DFT results

Task: estimate the rev-vdW-DF2 result for Se4 V1 Zr1 (space group P2/m).
Answer: net magnetic moment 0.2 μB/atom

Q: What does r2SCAN+rVV10 give for Mo1 Se1 Te3 V1 (space group P3m1)?
A: The net magnetic moment is 0.2 μB/atom.

Task: estimate the HSE06 result for F8 In1 Na2 Ni1 (space group P2/m).
Answer: net magnetic moment 0.1 μB/atom

Q: What does PBEsol give for Rb2KCrI6 (space group P-3m1)?
A: The net magnetic moment is 0.3 μB/atom.

Task: estimate the optPBE-vdW result for Cu1 Ge1 U1 (space group P6̄m2).
Answer: net magnetic moment 0.9 μB/atom

Q: What does v2-sregTM give for Hf4 Mn5 Zr1 (space group P4/mmm) (↑↓↑↓ spin stacking of (110) planes)?
A: The net magnetic moment is 0.0 μB/atom.

Task: estimate the PBEsol result for Mn1 Ni3 Sc2 (space group Cmmm) (ε_[001] = +0.8%, uniaxial).
Answer: net magnetic moment 0.7 μB/atom

Q: What does PBEsol give for Mn2Co3In (space group Cmmm)?
A: The net magnetic moment is 1.4 μB/atom.

Task: estimate the PBEsol+SOC result for defect chalcopyrite CoGa₂S₄ (collinear up-up-down state).
Answer: net magnetic moment 0.1 μB/atom

Task: estimate the r2SCAN+rVV10 result for CuPdSn2S6 (space group Cm).
Answer: net magnetic moment 0.1 μB/atom

Q: What does r2SCAN give for Co1 Cu4 In1 (space group F4̄3m) (+0.8% biaxial strain parallel to (001)) (remark: doubtful: the cells may be in different spin or electronic states, so their differences needn't come from the stated change)?
A: The net magnetic moment is 0.3 μB/atom.

Q: What does PBEsol give for Mn1 O4 Se1 (space group Cmcm) (biaxially strained by -2.25% in the (001) plane, cell otherwise fixed)?
A: The net magnetic moment is 0.8 μB/atom.

Task: estimate the r2SCAN result for Fe8 Mn1 Pd1 Pt2 (space group Amm2) (+4.5% shear deformation between [001] and [010]) (remark: not the ground state).
Answer: net magnetic moment 2.4 μB/atom

Task: estimate the PBEsol result for TiCrIrZn (space group F-43m) (spins up-up-down-down).
Answer: net magnetic moment 0.0 μB/atom

Task: estimate the PBEsol result for Fe7 Ni3 Pd1 Rh3 (space group P4mm) (in the Fe₇Co₃PdNi₃ lattice).
Answer: net magnetic moment 1.4 μB/atom

Q: What does MS-PBEl give for Mn2Co3Ge (space group P-3m1) (at 6 GPa)?
A: The net magnetic moment is 1.5 μB/atom.

Task: estimate the r2SCAN result for Co9 In1 Sn2 (space group P3̄m1) (in the Co₉AuSn₂ lattice).
Answer: net magnetic moment 1.1 μB/atom

Q: What does r2SCAN give for Co2 Mn1 Pb1 (space group Fm3̄m) (in the MnCo₂Sn lattice)?
A: The net magnetic moment is 1.3 μB/atom.

Q: What does PBEsol give for Co1 Fe1 (space group Cmme) (+1.12% shear deformation between [010] and [100])?
A: The net magnetic moment is 2.1 μB/atom.
When unstrained Co1 Fe1 (Pm-3m) is measured, the saturation moment per atom is 2.5 μB (0 K).

Task: estimate the BLYP result for Ba1 O6 Rh1 Sc1 (space group P312).
Answer: net magnetic moment 0.2 μB/atom

Task: estimate the HSE06 result for Ba1 O6 Ru2 Sr1 (space group Imm2) (ε_[001] = -0.75%, uniaxial).
Answer: net magnetic moment 0.4 μB/atom

Q: What does r2SCAN give for B20 CrGe (space group P213) (at 3 GPa)?
A: The net magnetic moment is 0.9 μB/atom.

Q: What does N12 give for Mn1 O1 (space group Cm) (under 8 GPa pressure)?
A: The net magnetic moment is 0.0 μB/atom.

Task: estimate the r2SCAN result for Co4 Hf1 Sc3 (space group Pmmm) (+1.5% biaxial strain parallel to (001)).
Answer: net magnetic moment 0.2 μB/atom

Task: estimate the HSE06 result for Cr1 F6 Mo1 (space group R3̄).
Answer: net magnetic moment 0.8 μB/atom

Q: What does r2SCAN+rVV10 give for Pt1 S6 Sn1 V1 (space group P3m1)?
A: The net magnetic moment is 0.1 μB/atom.

Task: estimate the PBEsol+SOC result for Cl1 N1 Re1 (space group P4/nmm) (remark: doubtful).
Answer: net magnetic moment 0.0 μB/atom

Q: What does r2SCAN give for B4 Co1 Cu1 Fe2 (space group Imm2) (uniaxially strained by -2.4% along [100], zero transverse strain)?
A: The net magnetic moment is 0.3 μB/atom.

Task: estimate the HSE06 result for MnCoZn2 (space group I4/mmm).
Answer: net magnetic moment 1.3 μB/atom

Task: estimate the BEEF-vdW result for Co3 Cu2 Ni3 (space group Pmn2₁).
Answer: net magnetic moment 0.8 μB/atom

Q: What does revTPSS give for Br2 Cl4 Cs1 Mn1 Na1 (space group I4̄m2)?
A: The net magnetic moment is 0.3 μB/atom.

Task: estimate the r2SCAN result for Cs2 I6 Na1 V1 (space group P3̄m1) (+3% shear deformation between [11̄00] and [0001]).
Answer: net magnetic moment 0.2 μB/atom